Computed values

ordered Hg0.5Zn0.5S in Pmn2_1, orthorhombic by PET-MAD-S 1.6 (machine-learned potential) (remark: without LO-TO splitting) -> highest zone-center phonon 316 cm⁻¹
Sn5BiSb4 in I4/mmm, tetragonal by DFT-PBEsol (remark: without LO-TO splitting) -> highest zone-center phonon 124 cm⁻¹